m-ZrO2, carbon replacing oxygen next to calcium replacing zirconium (C_O–Ca_Zr), charge state -1, 3-fold coordinated O site, C1 symmetry by DFT-r2SCAN => C–O bond length at the defect 1.440 Å, total spin magnetic moment 1 μB
a single Ni adatom on Al(111) under 1.5% of biaxial compression by RPBE (remark: the same calculation in r2SCAN+rVV10 missed its lab check on metal adatoms) => ΔE_ads from the free atom (negative = exothermic) -3.606 eV
rearranged form of bare monoclinic HfO2(001), then modified (added HCl: 0.9 per nm²), recoil ejection of Cl from the surface, PKA: Cl with 2 Cl–Hf bonds to the surface, depth from topmost atom: 0.86 Å, E_PKA = 6.909 eV, direction: outward normal, cell: 1.06 nm², temperature: 0 K, one trajectory by r²SCAN molecular dynamics (remark: the fragment may still share charge with the slab where its flight was stopped) => maximum attractive force on the departing Cl atom 1.92 eV/Å, height of the Cl atom above its initial position when the force peaks 1.13 Å, outgoing angle θ_out measured from the normal as the Cl gets clear of the surface 8 deg, E_kin,∥(Cl) on clearing the surface 0.03 eV, slab kinetic energy as the Cl atom clears the surface 0.57 eV, Δr_max of the slab atoms as the ejected Cl comes clear 1.54 Å
AlN(0001) with 3/4 ML of F (1 ML = one per top-layer Al atom), surface Al atom (bonded to 3 N and F; 1.8 Å below the adsorbate-free surface's top heavy atom) beside intact adsorbed HNMe2, 1.00 nm⁻² coverage by HSE06 ΔSCF on r²SCAN+rVV10 geometries (remark: its lab check passed, but had no case like this; the slab has an unscreened polarization field; the slab's own field lowers the top's lines by roughly 0.55 eV against the substrate's; its calibration, in a metal, may not carry over; a bond of the surface opens) => Al 2p3/2 core-level binding energy (CLBE, from the surface's pre-adsorption vacuum level, aligned to one measured peak) 80.91 eV
one additional Ar atom incorporated in an amorphous Ti35Al15N50 matrix, in one cell, at the highest saddle of the easiest endless path, with nearby atoms Ti 2.41, Ti 2.49, Ti 2.60, N 2.64, N 2.66, Ti 2.66, N 2.72, N 2.76, Ti 2.84 Å away, without zero-point energy by DFT-r2SCAN (remark: not checked against measurements; the glass itself settled at a site, which makes this unsure; a most stable site has a host atom moved to another place, and a lower one may have been missed; an unconverged hop may be higher; for H in metallic glasses such barriers are mostly above the measured ones; a learned potential made the glass) => activation energy of the diffusion coefficient 4.88 eV
amorphous-phase Zn2SiO4, reaction Zn-O + H2 → Zn-H + H-O of one molecule with one Zn-O bond, d(Zn–O) = 2.01 Å, bond selected for a low-lying product, attacked Zn 5-fold coordinated by O, leaving O bonded to 1 Si and 2 Zn, angles 95°, 140° to the bond by r²SCAN on r²SCAN+rVV10 geometries (remark: barely checked against measurements; a learned potential made the glass; other bonds change too; probably about 0.2 eV too low, to judge by coupled cluster on molecules; the search is unsure in glasses with a metal; reducing the cations instead may be far more favourable) => relative TS energy ΔETS (w.r.t. the gas-phase reactant and guest-free glass) 1.13 eV, barrier height from the molecule's lowest-energy configuration adjacent to the bond 1.14 eV
MnCl2 (10-14) surface, reaction Mn* + 2 Cl* + CH3SH(g) → Mn vacancy + MnCl(SCH3)(g) + HCl(g) at a top Mn atom (originally bonded to 5 Cl), simulation cell with a 1.58 nm² cross-section parallel to the surface by HSE06-D3(BJ)//r²SCAN+rVV10 (remark: r2SCAN+rVV10 missed its lab check on which materials etch) => energy change of the overall reaction per etched atom 3.73 eV
Al(CH3CH(CH2)CH3)3 adsorbed on Al/Sc-terminated Al3Sc(111) precovered with 3.4 N(CH3)2 per nm², 2.03 nm² of surface per periodic cell by rev-vdW-DF2 => adsorbate net charge from Bader charge analysis -0.01 e, work-function difference between the surface with and without the adsorbate 0.01 eV, highest-frequency harmonic mode of the adsorbate 3011 cm-1
Bi substituting for Ir in amorphous Ir45Ta55, average over sites by RPBE on r²SCAN geometries (remark: not checked against measurements; a learned potential made the glass; only 2 sites gave a value) => E_f of the substitutional defect relative to bulk Bi and bulk Ir 3.08 eV
N vacancy with 2 H atoms added near the interface between Si3N4 and the polar faces of Al0.25Ga0.75N, depth 1.4 Å in Al0.25Ga0.75N from interface 1 between metal-polar (0001) Al0.25Ga0.75N and Si3N4 by TASK (remark: one site in one model; shallow levels aren't counted; the passivant doesn't stay bonded at the defect; its depth differs with its charge) => thermodynamically stable charge state for EF at the Al0.25Ga0.75N valence band maximum 3 e, stable charge state at the CBM of Al0.25Ga0.75N -1 e
monoclinic (P21/c) ZrO2 where Nb occupies 6.25% of the cation sites and N occupies 3.12% of the anion sites, fully relaxed, single Zr30Nb2O62N2 SQS by HSE06 on r²SCAN+rVV10 geometries (remark: not checked against measurements) => energy difference from the polar Pca2_1 phase, E − E(Pca2_1) -68.5 meV per formula unit
amorphous multicomponent oxide with In, Ga and Zn cations in a mole ratio of 1:2:1, O atom (bonded to 2 Ga and 2 Zn at 1.84 to 2.09 Å), sample 5, generated by quenching, no defect introduced by HSE06 on r²SCAN geometries (remark: such values missed their lab check; a learned potential made the glass) => oxygen-17 quadrupolar coupling C_Q -2.72 MHz
α-quartz GeO2 (P3121), Mg on Ge's site, charge +1, spin 3/2, about C2 symmetry, nucleus: Ge with 4 O at 1.72 to 1.82 Å, 1.82 Å from the atom with the most spin, mean of 2 alike by DD-PBE0 on HSE06 geometries (remark: a lower, rearranged state exists; the ground state is unsure; the isotropic part lacks core polarization) => ⁷³Ge isotropic HF parameter a 4.91 MHz, ⁷³Ge dipolar hyperfine constant T (A∥ = a_iso + 2T) 0.15 MHz
NbN (P-6m2), dissolved Cd, rich limits set by the pure elements or spontaneous vacancies, ignoring other compounds by optB86b-vdW on r²SCAN geometries (remark: not checked against measurements; a structure wasn't relaxed in its final electronic state; a lower, disordered structure isn't counted; this route is in doubt) => equilibrium activation energy for diffusion by the interstitial mechanism, relative to its most stable site (Nb-rich limit) 10.50 eV, equilibrium activation energy for diffusion by the interstitial mechanism, relative to its most stable site (N-rich limit) 13.17 eV
In-As bond breaking by OH⁻(aq) in InAs modeled as an In(OH)2(H2O)-AsH2 cluster, extra explicit H2O: 4, etchant: 1 mol/L, reaction type: hydrolysis by ωB97M-V/SMD//B3LYP-D4 (remark: this method missed its lab check; includes the metal's uptake of water; the metal may hold too few waters) => electronic energy ΔE of the prereaction complex referenced to the free reactants -117.3 kJ mol⁻¹, electronic energy of the first transition state relative to the separated reactants (In-As breaks) -14.2 kJ/mol, electronic energy of the intermediate relative to the separated reactants (with the bond broken and no new group other than water on the metal) -24.5 kJ/mol, electronic energy of TS2 (H transfer) relative to the separated reactants 0.9 kJ mol⁻¹, relative electronic energy of the product complex (separated reactants set to zero) -60.7 kJ mol⁻¹
monoclinic As2Se3 (P21/c), interstitial O by r²SCAN+rVV10 with HSE06 band edges (remark: a lower state may be missing; the guest may have taken a host atom's site; a further charge may be stable) => highest thermodynamically stable charge state 2 e
pristine (111) facet of Pt, ordered monolayer of the amine C8H19N (R-NH2 → RNH2*, R = octyl), 3.75 molecules per square nanometre, with 1 in the computational cell by BEEF-vdW on rev-vdW-DF2 geometries (remark: this kind of calculation missed its lab check; such changes were mostly too negative) => change in work function after coating (Δφ) -3.09 eV
Pd adatom on freestanding monolayer 1T-ZrSe2 by DFT-HSE06 (remark: not checked against measurements) => binding energy of the free neutral atom to the sheet (positive if bound) 2.96 eV
β-Ga2O3, molybdenum replacing gallium (Mo_Ga), tetrahedral Ga site, charge +1, 2 unpaired electrons, no free-carrier scattering, averaged over directions by HSE06 (partly with r²SCAN force constants) + T-matrix and Boltzmann transport (remark: the same calculation in r2SCAN missed its lab check on dopants that give free carriers; the defect's scattering is probably a little low; leaves out scattering by the defect's spin or reorientation) => defect concentration for a 10% reduction in lattice thermal conductivity at 300 K 1.7e+19 per cm³, defect concentration for a 50% reduction in lattice thermal conductivity at 300 K 4.5e+20 per cm³
gallium zinc oxide (amorphous, 1 Ga per 5 Zn), Zn atom (neighbours O at 1.82, 1.87 and 2.02 Å; nearest metal Ga at 2.86 Å; 2.08 Å from the defect) at an O vacancy with one H 2.4 Å away (charge 0; as H on metal; the missing O was bonded to 1 Ga and 3 Zn; the metals nearest to the vacant site are Ga at 1.7 Å, Zn at 2.1 Å, Zn at 2.1 Å, Zn at 2.5 Å and Ga at 3.2 Å) by HSE06 on r²SCAN geometries (remark: a learned potential made the glass; this form is never the stable one in HSE06) => s contribution to the local spin moment in the PAW sphere -0.001 electrons, α minus β p-electron population in the atom's PAW sphere 0.010 electrons, spin-up minus spin-down d occupation in the atom's PAW sphere 0.012 electrons
hafnon (HfSiO4), lanthanum replacing hafnium (La_Hf), total magnetic moment 2 μB for q = +1 and 1 μB for q = 0 by DD-r²SCAN (remark: such values missed their lab check) => Eem for electron capture at q = +1 (vertical, if radiative) 5.80 eV, vertical absorption energy for exciting an electron from the defect at charge 0 to the conduction band 8.54 eV, vertical photoionization energy for hole emission from charge state +1 2.79 eV
one O2 molecule on free-standing graphene with a divacancy whose 4 rim atoms are replaced by O by transition-state theory on RPBE-D3(0) on r²SCAN+rVV10 geometries (remark: not checked against measurements; rough, by a factor of ten or more; no tunnelling) => log10 of the number of permeation-barrier crossings per pore per second from feed gas at 1 bar and 25 °C -66.4, log10 of the number of permeation-barrier crossings per pore per second from feed gas at 1 bar and 400 °C -27.1
aqueous cleavage of the Si-H bond of Si-H on the dimer of a nine-atom cage cut from Si(100) and capped with H (a cluster model of silicon) by water (helped by NH3), associative pathway, 3 additional explicit waters, etchant concentration 1 mol/L by LC-ωPBE-D3(BJ)/SMD//B3LYP-D4 (remark: this method missed its lab check) => Gibbs free energy of the reactant complex relative to the separated reactants at 25 °C 28.6 kJ mol⁻¹, G(TS1) − G(separated reactants) for Si–O bond formation with H transfer at 25 °C 78.0 kJ mol⁻¹, Gibbs energy of the addition intermediate at 25 °C measured from the isolated reactants 71.4 kJ mol⁻¹, free energy of the second transition state (Si–H bond breaking with 2 hydrogen transfers) with respect to the isolated reactants at 25 °C 108.5 kJ mol⁻¹, product-complex free energy at 25 °C, referenced to the free reactants -23.4 kJ mol⁻¹
MoCl4 adsorbed on Si-terminated tetragonal MoSi2(112) precovered with 16.9 Si per nm², 1.24 nm² cell by r²SCAN+rVV10//rev-vdW-DF2 (remark: the same calculation in rev-vdW-DF2 missed its lab check on clean surfaces; the surface itself rearranges; the layer rearranges into a lower form than its reference; the layer has a lower arrangement that the search missed) => surface binding energy of the adsorbate, Eb (negative if bound) -2.79 eV